Simulation summary

r2SCAN+rVV10 predicts that the reaction O-H* + MoO2Cl2 → O-MoO2Cl* + HCl at a full inhibitor layer of acetylacetone (enol) (bound by Hacac → C5H7O2* + H*; 0.7 per nm²) on a-SiO₂ (4.1 OH/nm²) (lateral cell area: 1.45 nm²) (remark: not checked against measurements; one patch of a glass that a learned potential made; the slab has a lower form) has a transition-state energy referenced to the reactants at infinite separation of -0.33 eV, an activation energy from the adsorbed state of 0.60 eV, an energy of the adsorbed products relative to the separated reactants of -0.79 eV and an E(separated products) − E(separated reactants) of -0.25 eV. HSE06-D3(BJ)//r2SCAN+rVV10 gives the reaction O-H* + Mo(C6H6)2 → O-Mo(C6H6)(C6H6·H)* on β-Si₃N₄(0001) with 6.0 OH/nm² and 6.0 NH/nm² (lateral cell area: 1.50 nm²) (remark: r2SCAN+rVV10 missed its lab check on barriers; a lower path may exist; a structure isn't fully relaxed; the slab has a lower form) a transition-state energy referenced to the reactants at infinite separation of 0.91 eV.